formula & symmetry & method & highest Γ-point phonon frequency of the simulation cell [cm^-1] \\
\hline
Ir & No. 63 & SevenNet-0 (machine-learned potential) & 102.2 \\